DFT results

With DFT (r2SCAN), we obtain for the (100) surface of tetragonal NbPd8 (I4/mmm) (slab thickness = 16.5 Å) a work function of 4.7 eV. With DFT (r2SCAN), we obtain for the (10-10) surface of AgBr3 (R-3m) (12.1 Å film) a computed smallest direct gap of 0.328 eV. Calculations on the (110) surface of tetragonal HfTiTaPd (P4mm) (slab thickness = 6.8 Å) with DFT (LDA) (remark: doubtful: it includes the strain energy of another functional's geometry) yield a surface energy of 2.5 J/m2. Calculations on triclinic SnAu2F8 (P-1) with SevenNet-l3i5+D3(BJ) (machine-learned potential) yield a formation energy of -1.6 eV/atom.